Simulation summary

Crystal; Symmetry; Case; Functional; Substitution energy E_sub [eV]
hafnium zirconium titanium nitride HfZr3TiN5; I4mm; oxygen atom occupying a nitrogen lattice site (ON) (next to 4 Hf and 2 Zr), 1 of 25 replaced; BEEF-vdW; -1.32
molybdenum phosphide; P3m1; fluorine atom occupying a phosphorus lattice site (FP), 1 of 18 replaced; DFT-PBEsol; 1.33